Relaxed structures from a DFT study of these cases:
- bis(acetylacetonato)dicarbonylruthenium adsorbed on wurtzite CoO(0001) with 5.7 bridging OH per nm² (a model of cobalt's native oxide)
- the reaction Ru(acac)2(CO)2 → RuC12H14O6* (in which the surface's O-H bond parts; Ru(acac)2(CO)2 = bis(acetylacetonato)dicarbonylruthenium) on wurtzite CoO(0001) with 5.7 bridging OH per nm² (a model of cobalt's native oxide)
- the reaction Ru(acac)2(CO)2 → Ru(acac)(CO)2* + acac* (Ru(acac)2(CO)2 = bis(acetylacetonato)dicarbonylruthenium) on wurtzite CoO(0001) with 5.7 bridging OH per nm² (a model of cobalt's native oxide)

They can include metastable forms and reference structures, such as a clean host or a free molecule. Learned potentials proposed many of the starting structures, and made any amorphous part.

A slab (C12Co48H30O62Ru), relaxed in r2SCAN+rVV10 with the first 40 atoms held:
153
Lattice="12.7368 0 0 -6.3684 11.0304 0 0 0 32.5" pbc="T T F"
H 1.754 0.906 6
H 8.122 0.905 6.001
H 0.161 3.662 6
H 6.529 3.664 6.001
H -1.429 6.42 6.001
H 4.937 6.42 6
H -3.023 9.176 6.001
H 3.343 9.178 6.001
O 1.616 0.842 6.953
O 7.983 0.842 6.953
O 4.662 0.851 7.036
O 11.029 0.853 7.035
O 0.023 3.598 6.952
O 3.07 3.609 7.035
O 6.391 3.6 6.953
O 9.437 3.61 7.036
O -1.568 6.356 6.953
O 1.477 6.366 7.036
O 4.799 6.357 6.953
O 7.845 6.368 7.035
O -3.161 9.113 6.953
O -0.115 9.124 7.035
O 3.206 9.114 6.953
O 6.253 9.126 7.036
Co -0.131 1.685 7.573
Co 6.238 1.686 7.574
Co -1.722 4.443 7.574
Co 4.645 4.444 7.574
Co -3.314 7.199 7.574
Co 3.053 7.201 7.574
Co -4.906 9.958 7.574
Co 1.46 9.959 7.574
Co 3.228 1.888 7.74
Co 9.595 1.89 7.74
Co 1.635 4.645 7.739
Co 8.002 4.647 7.74
Co 0.044 7.403 7.741
Co 6.411 7.405 7.739
Co -1.55 10.16 7.74
Co 4.818 10.162 7.739
O 6.31 1.777 9.523
O -0.06 1.857 9.539
O -1.639 4.617 9.53
O 4.838 4.582 9.48
O 3.163 7.286 9.514
O -3.238 7.405 9.519
O -4.865 10.148 9.522
O 1.548 10.056 9.518
O 3.212 1.784 9.698
O 9.499 1.915 9.693
O 1.612 4.566 9.688
O 7.986 4.673 9.705
O 0.054 7.321 9.708
O 6.391 7.422 9.692
O -1.541 10.084 9.713
O 4.721 10.163 9.682
Co 6.396 3.623 10.142
Co 4.785 6.412 10.131
Co -1.647 6.47 10.146
Co 3.135 9.129 10.15
Co -3.254 9.252 10.146
Co 1.528 0.94 10.21
Co 7.913 0.869 10.156
Co -0.058 3.698 10.201
Co 3.268 3.675 10.226
Co 11.088 0.986 10.335
Co 4.796 0.885 10.423
Co 9.555 3.751 10.414
Co 1.642 6.399 10.395
Co 7.967 6.516 10.399
Co 0.037 9.155 10.412
Co 6.315 9.266 10.355
O 6.506 3.434 12.04
O 4.881 6.24 12.027
O 7.946 0.663 12.058
O -0.047 3.742 12.148
O -1.724 6.529 12.07
O 3.17 8.918 12.051
O -3.325 9.36 12.07
O 1.543 0.963 12.163
O 3.431 3.706 12.152
O 10.973 1.006 12.305
O 6.197 9.32 12.33
O 4.785 0.838 12.445
O 9.55 3.806 12.414
O 1.702 6.306 12.389
O 7.923 6.592 12.396
O 0.065 9.062 12.417
Co -0.093 1.903 12.755
Co 3.17 1.886 12.818
Co 1.69 4.397 12.823
Co 5.046 4.5 12.823
Co -3.181 7.556 12.814
Co -4.891 10.203 12.842
Co 6.499 1.7 12.9
Co 9.315 1.887 12.879
Co 7.838 4.666 12.88
Co -1.547 4.76 12.893
Co -0.011 7.154 12.894
Co 3.378 7.187 12.865
Co 6.198 7.429 12.898
Co -1.633 9.964 12.916
Co 1.731 9.96 12.887
Co 4.51 10.151 12.872
O 2.059 2.937 14.157
O 6.397 4.777 14.243
O 7.91 1.986 14.27
O -0.592 5.84 14.264
O 4.751 7.496 14.271
O -2.257 8.604 14.273
O 3.12 10.244 14.28
O 0.129 1.952 14.689
H 6.258 5.514 14.849
O -4.564 9.778 14.773
H 7.782 2.718 14.883
H -1.675 8.142 14.887
H 4.598 8.239 14.867
H -3.66 9.394 14.882
H 3.023 10.998 14.873
H -0.037 5.463 14.955
C 1.293 2.307 15.057
O 4.437 0.963 15.569
H -4.821 10.308 15.581
C 3.488 1.34 16.136
H 6.122 9.058 16.174
H 4.184 5.912 16.755
O 1.016 0.123 16.86
Ru 1.952 1.972 16.865
O 2.681 3.882 16.912
H 4.634 9.413 17.099
C 5.718 9.516 17.079
H 10.356 3.686 17.175
C 6.151 10.953 17.167
C 11.602 0.884 17.572
O 0.196 2.86 17.574
C -0.907 2.266 17.726
C 3.685 5.82 17.722
H 2.8 6.462 17.686
H 10.6 0.533 17.78
C 3.244 4.395 17.933
H 6.137 8.963 17.925
C 10.664 3.149 18.077
H 9.812 2.589 18.456
H 4.338 6.174 18.517
H -1.76 3.897 18.807
O 2.403 1.669 18.925
C 3.457 3.796 19.179
C 3.023 2.528 19.613
H 3.97 4.402 19.913
H 3.897 1.211 21.04
C 3.301 2.126 21.038
H 2.356 1.89 21.531
H 3.821 2.897 21.602

A slab (Co48H16O56), relaxed in r2SCAN+rVV10 with the first 40 atoms held:
120
Lattice="12.7368 0 0 -6.3684 11.0304 0 0 0 32.5" pbc="T T F"
H 1.754 0.906 6.001
H 8.122 0.905 6.001
H 0.161 3.662 6
H 6.529 3.664 6.001
H -1.429 6.42 6.001
H 4.937 6.42 6.001
H -3.023 9.176 6.001
H 3.343 9.178 6.001
O 1.616 0.842 6.953
O 7.983 0.842 6.953
O 4.662 0.851 7.036
O 11.029 0.853 7.035
O 0.023 3.598 6.952
O 3.07 3.609 7.035
O 6.391 3.6 6.953
O 9.437 3.61 7.036
O -1.568 6.356 6.953
O 1.477 6.366 7.036
O 4.799 6.357 6.953
O 7.845 6.368 7.035
O -3.161 9.113 6.953
O -0.115 9.124 7.035
O 3.206 9.114 6.953
O 6.253 9.126 7.036
Co -0.131 1.685 7.573
Co 6.238 1.686 7.574
Co -1.722 4.443 7.574
Co 4.645 4.444 7.574
Co -3.314 7.199 7.574
Co 3.053 7.201 7.574
Co -4.906 9.958 7.574
Co 1.46 9.959 7.574
Co 3.228 1.888 7.74
Co 9.595 1.89 7.74
Co 1.635 4.645 7.739
Co 8.002 4.647 7.74
Co 0.044 7.403 7.741
Co 6.411 7.405 7.74
Co -1.55 10.16 7.74
Co 4.818 10.162 7.739
O -0.05 1.832 9.515
O 6.318 1.833 9.516
O -1.643 4.59 9.516
O 4.725 4.59 9.515
O -3.234 7.347 9.516
O 3.134 7.348 9.516
O -4.827 10.105 9.516
O 1.541 10.105 9.516
O 3.212 1.863 9.701
O 9.58 1.862 9.701
O 1.62 4.619 9.701
O 7.988 4.62 9.702
O 0.028 7.377 9.702
O 6.395 7.378 9.702
O -1.565 10.135 9.701
O 4.804 10.135 9.701
Co 1.56 0.924 10.124
Co 7.928 0.925 10.124
Co -0.033 3.682 10.123
Co 6.335 3.682 10.125
Co -1.624 6.439 10.125
Co 4.743 6.439 10.126
Co -3.217 9.197 10.124
Co 3.152 9.198 10.124
Co 4.787 0.941 10.405
Co 11.155 0.94 10.405
Co 3.196 3.699 10.407
Co 9.563 3.698 10.406
Co 1.604 6.455 10.406
Co 7.971 6.456 10.405
Co 0.01 9.213 10.406
Co 6.379 9.214 10.406
O 1.548 0.851 12.046
O 7.914 0.851 12.046
O -0.045 3.608 12.045
O 6.323 3.609 12.046
O -1.637 6.366 12.047
O 4.732 6.366 12.047
O -3.23 9.123 12.046
O 3.139 9.125 12.046
O 4.767 0.908 12.385
O 11.135 0.908 12.384
O 3.176 3.666 12.386
O 9.544 3.666 12.386
O 1.584 6.423 12.386
O 7.951 6.424 12.385
O -0.009 9.181 12.386
O 6.36 9.181 12.386
Co 0.043 1.832 12.748
Co 6.41 1.834 12.75
Co 1.635 10.106 12.749
Co -1.549 4.589 12.751
Co 4.818 4.591 12.755
Co -3.141 7.348 12.75
Co 3.227 7.348 12.75
Co -4.733 10.105 12.75
Co 3.045 1.772 13.032
Co 9.412 1.772 13.029
Co 1.451 4.529 13.029
Co 7.819 4.53 13.028
Co -0.139 7.287 13.03
Co 6.229 7.288 13.03
Co -1.732 10.045 13.03
Co 4.636 10.045 13.03
O 1.404 2.635 14.098
O 7.772 2.635 14.099
O -0.188 5.392 14.099
O 6.178 5.394 14.1
O -1.781 8.15 14.099
O 4.586 8.152 14.098
O -3.373 10.908 14.099
O 2.996 10.909 14.099
H 1.281 2.586 15.049
H 7.65 2.584 15.049
H -0.312 5.341 15.049
H -1.905 8.102 15.049
H 4.463 8.102 15.048
H -3.497 10.859 15.049
H 2.873 10.862 15.049
H 6.057 5.336 15.05

A slab (C12Co48H30O62Ru), relaxed in r2SCAN+rVV10 with the first 40 atoms held:
153
Lattice="12.7368 0 0 -6.3684 11.0304 0 0 0 32.5" pbc="T T F"
H 1.754 0.906 6.001
H 8.122 0.905 6.001
H 0.161 3.662 6
H 6.529 3.664 6.001
H -1.429 6.42 6.001
H 4.937 6.42 6.001
H -3.023 9.176 6.001
H 3.343 9.177 6.001
O 1.616 0.841 6.953
O 7.983 0.842 6.953
O 4.662 0.851 7.036
O 11.029 0.853 7.035
O 0.023 3.599 6.952
O 3.07 3.609 7.035
O 6.391 3.6 6.953
O 9.437 3.61 7.036
O -1.568 6.356 6.953
O 1.477 6.366 7.036
O 4.799 6.357 6.953
O 7.845 6.368 7.035
O -3.161 9.113 6.953
O -0.115 9.124 7.035
O 3.206 9.114 6.953
O 6.253 9.125 7.036
Co -0.131 1.685 7.573
Co 6.237 1.686 7.574
Co -1.722 4.443 7.574
Co 4.645 4.444 7.574
Co -3.314 7.199 7.574
Co 3.053 7.201 7.574
Co -4.906 9.958 7.574
Co 1.461 9.959 7.574
Co 3.227 1.888 7.74
Co 9.595 1.89 7.74
Co 1.635 4.645 7.739
Co 8.002 4.647 7.74
Co 0.044 7.403 7.741
Co 6.411 7.405 7.739
Co -1.549 10.16 7.74
Co 4.818 10.162 7.739
O 6.342 1.776 9.516
O -0.048 1.873 9.529
O -1.671 4.645 9.514
O 4.779 4.552 9.501
O 3.165 7.305 9.514
O -3.264 7.408 9.514
O 1.559 10.052 9.517
O -4.864 10.157 9.518
O 3.233 1.799 9.711
O 9.551 1.913 9.702
O 1.629 4.573 9.693
O 7.957 4.664 9.702
O 0.054 7.322 9.701
O 6.364 7.418 9.694
O -1.529 10.071 9.706
O 4.74 10.196 9.694
Co 7.952 0.871 10.13
Co 6.363 3.623 10.143
Co -0.072 3.731 10.139
Co 4.764 6.391 10.137
Co -1.658 6.494 10.13
Co -3.252 9.256 10.122
Co 1.537 0.957 10.193
Co 3.158 9.144 10.155
Co 3.239 3.665 10.343
Co 4.823 0.877 10.398
Co 11.135 1.007 10.396
Co 9.54 3.758 10.401
Co 1.642 6.409 10.39
Co 7.946 6.509 10.387
Co 0.051 9.149 10.416
Co 6.321 9.267 10.352
O 8.043 0.676 12.031
O 6.431 3.419 12.042
O 4.845 6.198 12.035
O -1.733 6.589 12.043
O -3.313 9.35 12.046
O 1.54 0.959 12.143
O -0.151 3.805 12.06
O 3.235 8.955 12.058
O 3.293 3.649 12.308
O 6.23 9.297 12.334
O 4.877 0.771 12.406
O 11.12 1.074 12.397
O 9.5 3.813 12.397
O 1.71 6.359 12.383
O 7.914 6.561 12.383
O 0.111 9.053 12.423
Co 3.223 1.752 12.824
Co 0.04 2.02 12.799
Co -3.211 7.554 12.812
Co -4.869 10.185 12.812
Co 6.56 1.673 12.856
Co 9.383 1.897 12.89
Co 1.576 4.482 12.855
Co 4.966 4.46 12.862
Co 7.78 4.642 12.883
Co -1.618 4.806 12.854
Co -0.018 7.144 12.923
Co 3.393 7.217 12.881
Co 6.196 7.392 12.87
Co -1.601 9.908 12.878
Co 1.772 9.976 12.876
Co 4.57 10.191 12.881
O 7.933 1.971 14.249
O 1.101 3.069 14.153
O 6.353 4.736 14.245
O -0.695 5.847 14.242
O 4.804 7.509 14.264
O -2.307 8.62 14.276
O 3.16 10.314 14.26
O 2.83 1.802 14.754
O -4.373 10.22 14.795
H 9.411 0.035 14.854
H 7.778 2.7 14.86
H 6.216 5.433 14.896
H -1.754 8.134 14.899
H 4.729 8.257 14.867
H -3.579 9.63 14.869
H 2.288 0.093 15.05
H -0.247 5.395 14.976
C 1.962 2.688 15.107
H 10.087 3.81 15.227
H 2.594 7.718 15.302
H 0.829 7.76 15.27
C 1.704 7.723 15.933
O 1.923 5.397 16.072
C 10.138 3.558 16.294
H 9.359 2.835 16.531
O -0.283 3.887 16.45
H 1.702 8.621 16.549
C -1.221 3.049 16.622
C 1.647 6.454 16.741
H 9.959 4.485 16.841
Ru 1.731 3.49 16.852
C 11.665 1.736 17.084
H 10.761 1.148 17.17
C 3.515 3.263 17.171
O 4.653 3.122 17.323
H -5.657 10.119 17.52
C 0.108 1.129 17.558
O 1.27 1.637 17.602
H 5.394 10.344 18.043
C 1.291 6.55 18.085
C 6.4 10.755 18.092
H 1.122 7.552 18.457
O 1.23 4.272 18.769
C 1.104 5.501 19.011
H -5.992 10.745 19.127
C 0.721 5.851 20.424
H 0.502 6.908 20.553
H -0.143 5.255 20.719
H 1.542 5.574 21.09
